Crystal; Space group; Functional; ε_s
cubic Sr₄Bi₆O₁₉; No. 197; r²SCAN; 14